DFT results

When a surface Hf atom (bonded to 4 F and 4 O; 2.2 Å below the adsorbate-free surface's top heavy atom) beside intact adsorbed HCOOH on fluorinated monoclinic HfO2(-111), with 18.3 F per nm² (coverage 0.76 per nm²) is calculated with HSE06 ΔSCF on r2SCAN+rVV10 geometries (remark: its lab check passed, but had no case like this; the surface is metastable, as it has a lower form; a bond of the surface opens; less sure for a transition metal in a compound), the EB(Hf 4f7/2) − EB(substrate Hf 4f7/2) is 0.98 eV.
When a Hf atom (bonded to 4 Cl, and to 2 O of the surface) of intact adsorbed HfCl4 on alpha-quartz SiO2(0001) bearing 9.7 geminal silanol groups per square nanometer (at a coverage of 0.70/nm²) is calculated with r2SCAN ΔSCF on r2SCAN+rVV10 geometries (remark: not checked against measurements; less sure for a transition metal in a compound), the ΔBE(Hf 4f7/2) vs. gas-phase HfCl4 (reference Hf bonded to 4 Cl) is -1.37 eV, the Hf 4f7/2 BE shift, initial-state part (reference: Hf bonded to 4 Cl in gas-phase HfCl4) is -0.60 eV and the electronic relaxation part of the hafnium 4f7/2 XPS shift, referenced to Hf attached to 4 Cl in HfCl4 vapour is -0.77 eV.